r2SCAN predicts that Ni2InSb in Pmma has a net magnetic moment μ of 0.00 Bohr magnetons per atom. r²SCAN+rVV10 predicts that Cs₂ThBr₆ in P3̄m1 has a net magnetic moment μ of 0.00 Bohr magnetons per atom.